Within HSE06, the potassium zinc arsenide KZnAs (space group P6₃/mmc) is found to have a computed least direct gap of 1.24 eV.